1. β-Ga2O3, zinc substituting for gallium next to zinc substituting for gallium (ZnGa–ZnGa), charge -1, spin 1/2, on the Ga site with 4 O at a mean 1.84 Å and the Ga site with 4 O at a mean 1.84 Å, about Cs symmetry, nucleus: O with 1 Ga at 1.97 Å and 2 Zn at 1.99 Å, with the most spin: r2SCAN on HSE06 geometries (remark: in a test radical the isotropic part was over 25% off the all-electron value) isotropic ¹⁷O hyperfine constant A_iso -105 MHz, uniaxial hyperfine constant b of the oxygen-17 nucleus (A∥ = a + 2b) -114 MHz
2. monoclinic HfO2 [P21/c, monoclinic], interstitial hydrogen atom next to calcium substituting for hafnium (H_i–Ca_Hf), most stable configuration of each charge state: r2SCAN (remark: not checked against measurements) Ω_rel for q = -1 with EF at the valence-band maximum 9.1 Å3, relaxation volume in charge state -1 with the Fermi level at the conduction band minimum 8.2 Å3, strain derivative of the defect formation energy, dE_f/dε, for biaxial tension in the (001) plane, q = -1, EF at the VBM -176 meV/%, dE_f/dε (uniaxial stress ∥ [100], tensile ε > 0, q = -1, EF = E_VBM) -115 meV/%
3. structurally reorganized variant of NH2- and NH-bearing amorphous Si3N4, one impact of a neutral 25 eV H atom, normal incidence, impact parameters 1.12 Å to N (4.2 Å deep) and 0.41 Å to Si (5.2 Å deep), slab at 0 K, depth measured from the topmost host atom, positive inward: r2SCAN molecular dynamics (remark: one trajectory, not a mean; a learned potential made the glass) kinetic energy carried by the projectile 5.6 fs into the trajectory 24.85 eV, kinetic energy carried by the projectile 6.5 fs into the trajectory 24.04 eV, kinetic energy carried by the projectile 8.5 fs into the trajectory 6.47 eV, kinetic energy carried by the projectile 13.1 fs into the trajectory 20.12 eV, kinetic energy carried by the projectile 20 fs into the trajectory 20.42 eV, kinetic energy carried by the projectile 26.2 fs into the trajectory 16.40 eV
4. B3 AlP, interstitial palladium atom (Pd_i): r2SCAN (remark: this charge state isn't settled) QTAIM charge of the Pd atom with the defect in the +2 charge state -0.26 e, QTAIM charge of the Pd atom with the defect in the +1 charge state -0.40 e
5. metathesis reaction SnHCl + SiH4 → SnH2 + SiH3Cl in the gas phase: r2SCAN-D4//ωB97X-D3(BJ) (remark: not checked against measurements) enthalpy of activation at 298 K (singlet pathway, from separated reactants) 53.2 kJ/mol
6. [Ca(C6H5O2)(H2O)5]+ in water, pentagonal bipyramidal, singlet, ligand bound by 1 phenolic O and 1 phenolic OH, protonated at coordinated phenolic O; ligand, in any protonation state: catecholate: B3LYP-D4/C-PCM with no outer waters Ca–O_phenolic distance 2.318 Å, bond length from Ca to the ligand's phenolic OH 2.453 Å, shortest Ca–O(water) distance 2.394 Å, maximum Ca–O(water) bond length 2.474 Å
7. amorphous oxide of Ga and Zn in the atomic ratio 2:1, Ga atom (bonded to 4 O at 1.80 to 1.93 Å) (the higher in coupling of 2 such), no defects, quench #5: r2SCAN (remark: such values missed their lab check; a learned potential made the glass) gallium-71 quadrupolar coupling C_Q -12.2 MHz, asymmetry ηQ of the quadrupole coupling tensor 0.70
8. the gas-phase reaction AuMe3(CNMe) → AuMe3 + CNMe, CNMe: methyl isocyanide: a collision-limit estimate on CCSD(T)//PBE0-D3(BJ) (remark: not checked against measurements) upper limit of log10 k∞ (k∞ in s⁻¹) at 200 °C 3.4, upper limit of log10 k∞ (k∞ in s⁻¹) at 300 °C 6.0, upper limit of log10 k∞ (k∞ in s⁻¹) at 400 °C 7.8
9. aqueous [Te(H2PO4)(OH)3], seesaw, singlet, ligand bound by 1 phosphoryl O, protonated at phosphoryl O ×2; ligand, in any protonation state: phosphate: B3LYP-D4/C-PCM with no outer waters highest normal-mode frequency (harmonic) 3722 cm⁻¹
10. am-In2O3, O atom (bonded to 4 In at 2.09 to 2.31 Å), no defects, quench #7: r2SCAN (remark: such values missed their lab check; a learned potential made the glass) ¹⁷O quadrupolar coupling constant C_Q 3.07 MHz, asymmetry ηQ of the quadrupole coupling tensor 0.51
11. Ni(dmap)2 adsorbed on Al/Ni-terminated NiAl(110) precovered with 4.9 C2H5 per nm², 1.64 nm² cell, dmap: 1-dimethylamino-2-propoxide: rev-vdW-DF2 (remark: this method missed its lab check on clean surfaces) adsorption energy (negative values indicate binding) -0.79 eV
12. diamond-cubic Ge [Fd-3m, cubic], phosphorus at a substitutional site next to arsenic at a substitutional site (PGe–AsGe), M_tot = 1 μ_B at q = +1, M_tot = 0 μ_B at q = 0, metastable state at q = 0: r2SCAN + one-dimensional multiphonon theory with HSE06 coupling (remark: the pair isn't bound at some charges; from an extrapolated curve; such values missed their lab check badly, and real capture can be far faster) direct NMP hole capture cross section, 300 K, charge state 0 1.7e-15 cm²
13. RuSi [Pm-3m, cubic], (112)[11-1] shear loading, all other σij = 0: PBEsol true stress in shear at 1.4% strain 1.81 GPa, true stress in shear at 3.5% strain 4.66 GPa, true stress in shear at 7% strain 9.27 GPa, true stress in shear at 10.5% strain 13.3 GPa
14. 4H-SiC, chlorine substituting for carbon next to boron substituting for carbon (ClC–BC), 4H polytype, charge 0, on the C site with 4 Si at 1.88 to 1.90 Å and the C site with 4 Si at 1.89 Å, atom: B with 4 Si at 1.85 to 1.93 Å, part of the defect: PBEsol ΔSCF on r2SCAN geometries (remark: such values missed their lab check, which had only other elements) B 1s BE shift referenced to the boron-on-silicon defect with charge -1 -2.88 eV
15. alpha-BeO, sodium substituting for beryllium (NaBe): DD-RSH-CAM (remark: this charge state isn't settled) nearest-neighbor Na-O distance (charge state +3) 2.06 Å, off-centre displacement of the Na atom at charge +3 0.34 Å
16. bare Al(111) surface, ordered monolayer of the carboxylic acid C12H24O2 (R-COOH → RCOO* + ½ H2, R = undecyl), molecular coverage 4.15 nm⁻², 2 per periodic cell: BEEF-vdW on rev-vdW-DF2 geometries (remark: not checked against measurements) bare-substrate work function 4.27 eV
17. gas-phase dissociative electron attachment e⁻ + SiMe3(tBu) → SiMe3⁻ + tBu: CCSD(T)//ωB97X-D3(BJ) (remark: not checked against measurements) thermochemical threshold Eth(0 K) 2.68 eV
18. Rh [Fm-3m, cubic], random distribution of As on the Rh sublattice, c = 12.0/100 per lattice site: r2SCAN on PBEsol geometries g(EF), electronic density of states per atom at the Fermi level 1.1 states/(eV atom)
19. bare NiO(100) surface, reaction Ni* + 2 HCl(g) + pyridine(g) → Ni vacancy holding 2 H + NiCl2(py)(g) (py = pyridine) at a top Ni atom (originally bonded to 5 O), 1.38 nm² surface cell: rev-vdW-DF2//r2SCAN+rVV10 (remark: not checked against measurements) net reaction energy per atom removed -1.01 eV
20. gaseous CH2FCHF2, name: 1,1,2-trifluoroethane: G0W0@ωB97X-D3(BJ)//ωB97X-D3(BJ) (remark: not checked against measurements) binding energy of occupied level 11, counted from the highest, with levels of like energy grouped 22.5 eV, binding energy of occupied level 12, counted from the highest, with levels of like energy grouped 25.7 eV, binding energy of occupied level 13, counted from the highest, with levels of like energy grouped 38.0 eV, binding energy of occupied level 14, counted from the highest, with levels of like energy grouped 39.7 eV
21. gas-phase ligand exchange Ni(CH2CHCH2)Cp + In(CH3)3 → Ni(CH3)Cp + In(CH2CHCH2)(CH3)2: ωB97M-V//ωB97X-D3(BJ) (remark: not checked against measurements; the saddle lies below the separated products; part of the path wasn't followed, so the barrier may be higher) enthalpy of activation at 298 K (singlet pathway, from separated reactants) 64.9 kJ/mol
22. Si-I, interstitial manganese atom next to gold at a substitutional site (Mn_i–Au_Si), M_tot = 4 μ_B at q = 0, M_tot = 5 μ_B at q = -1: DD-r2SCAN (remark: such values missed their lab check) PL FWHM (0 K, electron capture, initial charge 0) 0.09 eV, emission bandwidth at 0 K for hole capture by a center of charge -1 0.10 eV
23. amorphous Si2N2O with 1.7 × 10¹⁴ NH2/cm², 3.4 × 10¹⁴ OH/cm² and 3.4 × 10¹⁴ NH/cm², etch step (*N)(*O)2Si(NH2) + HF(g) + H2O(g) → (*N)(*O)SiF(NH2) + *OH + H2O(g) (HF breaking the Si-O back bond, with H2O as the proton's relay), attack on the 1.63 Å bond of the Si with pre-reaction bonds to O (1.63, 1.64 Å) and N (1.71, 1.72 Å), in a cell of 1.18 nm²: HSE06-D3(BJ)//r2SCAN+rVV10 (remark: not checked against measurements; its edge-sharing tetrahedra may be unusually reactive; one patch of a glass that a learned potential made; one site of one small amorphous model; the surface is metastable, as it has a lower form) energy of the separated products relative to the separated reactants -0.21 eV, ΔE_rxn from isolated reactants to adsorbed products (before desorption) -1.10 eV
24. rutile SnO2 [P42/mnm, tetragonal], sulfur substituting for oxygen (SO), neutral, defect concentration 1 × 10²⁰ cm⁻³: r2SCAN + T-matrix and Boltzmann transport (remark: this method missed its lab check) mean phonon-defect scattering rate at 1.5 THz (mass perturbation only) 0.014 ns⁻¹, mean phonon-defect scattering rate at 2 THz (mass perturbation only) 0.043 ns⁻¹, mean phonon-defect scattering rate at 3 THz (mass perturbation only) 0.23 ns⁻¹, mean phonon-defect scattering rate at 4 THz (mass perturbation only) 2.1 ns⁻¹, mean phonon-defect scattering rate at 6 THz (mass perturbation only) 24 ns⁻¹, mean phonon-defect scattering rate at 8 THz (mass perturbation only) 10 ns⁻¹
25. rhombohedral perovskite LaAlO3, aluminum vacancy (VAl), M_tot = 2 μ_B at q = +1, M_tot = 1 μ_B at q = 0, metastable state at q = 0: HISS (remark: the same atoms are lower as another defect; such values missed their lab check) PL FWHM (0 K, electron capture, initial charge +1) 0.59 eV
26. corundum (Al2O3), interstitial hydrogen atom next to zinc substituting for aluminum (H_i–Zn_Al), charge +1, spin 1/2, about C1 symmetry, nucleus: Al with 6 O at 1.82 to 1.98 Å, 1.89 Å from the atom with the most spin: r2SCAN on HSE06 geometries ²⁷Al nuclear quadrupole coupling constant (NQCC) -2.23 MHz, spin-up minus spin-down electron count in the atom's Voronoi cell -0.007 electrons
27. monoclinic ZrO2 [P21/c], Cl on O's site next to N on O's site, charge -1, spin 1/2, on the O site with 4 Zr at a mean 2.21 Å and the O site with 3 Zr at a mean 2.09 Å, about C1 symmetry, nucleus: Zr with 7 O at 2.06 to 2.30 Å, 5.56 Å from the atom with the most spin: PBEsol on HSE06 geometries (remark: hardly checked against measurements for such a metal; the orbital term is left out, and may be large; the isotropic part lacks core polarization) ⁹¹Zr anisotropic hyperfine coupling constant b (A∥ = a + 2b) 0.46 MHz
28. polar orthorhombic (Pca21) Hf0.5Zr0.5O2 with La on 12.5% of the cation sites, Ti on 6.25% of the cation sites and compensating vacancies on 3.12% of the O sites, stress-free, one quasi-random Hf13Zr13La4Ti2O62 cell, single domain, axis 1 the long one and 3 along the polarization as counted from fluorite: HSE06 (remark: not checked against measurements) elastic tensor component C44 65 GPa, elastic tensor component C55 53 GPa, elastic tensor component C66 80 GPa
29. reaction Hf(HN(CH3)2)(N(CH3)2)3N* → Hf(N(CH3)2)3N* + HN(CH3)2* on Hf/N-terminated HfN(100): r2SCAN+rVV10//rev-vdW-DF2 (remark: this method puts whole depositions too far uphill) surface reaction energy ΔE, each adsorbate in its own cell -0.29 eV
30. bond scission in Mo(C6H6)2* to give Mo(C6H6)* and C6H6* on Mo(110) with a pre-existing NH adlayer of density 9.1 nm⁻², surface cell area 1.75 nm²: harmonic transition-state theory on rev-vdW-DF2 (remark: this method missed its lab check on clean surfaces' barriers; the layer rearranges into a higher form than its reference, and a lower one may exist; the layer has a lower arrangement that the search missed; the barrier may be too high, as the path starts above the reactants' lowest state; the saddle has no imaginary mode on a rigid slab; DFT didn't follow the whole path; may be too fast, as any rise to the separated fragments isn't counted) log10 of the rate constant of the forward reaction in s⁻¹ at 200 °C 2.0, log10 of the rate constant of the forward reaction in s⁻¹ at 300 °C 3.8, log10 of the rate constant of the forward reaction in s⁻¹ at 400 °C 5.0
31. ZrSiO4 [I41/amd], Se on O's site: r2SCAN QTAIM charge of the Se atom with the defect in the +6 charge state 2.06 e, QTAIM charge of the Se atom with the defect in the +5 charge state 1.46 e, QTAIM charge of the Se atom with the defect in the +4 charge state 0.93 e, QTAIM charge of the Se atom with the defect in the +3 charge state 0.46 e, QTAIM charge of the Se atom with the defect in the +1 charge state -0.67 e, QTAIM charge of the Se atom with the defect in the 0 charge state -1.16 e
32. interstitial Fe inside the layer in free-standing monolayer InSe: dielectric-dependent range-separated hybrid r2SCAN (remark: the same atoms are lower as another defect; its charges may be different centres; such values missed their lab check) ε(+/0) − Ev 2.07 eV, Ec − ε(+/0) 1.11 eV, ε(+1/0) vs. vacuum -4.87 eV, ε(0/−) − Ev 3.00 eV, Ec − ε(0/−) 0.18 eV, ε(0/-1) vs. vacuum -3.95 eV